DFT results

[ωB97X-D3(BJ)] gaseous ScCl3(py)⁺, doublet, cation of: trichloro(pyridine)scandium: Hirshfeld charge on the Sc atom = 0.65 e, least positive Hirshfeld charge on one Cl atom = -0.17 e, most positive Hirshfeld charge on one Cl atom = 0.02 e, Hirshfeld charge on the pyridine ligand = 0.48 e, Hirshfeld spin population on the Sc atom = 0.01, lowest Hirshfeld spin population on one Cl atom = 0.00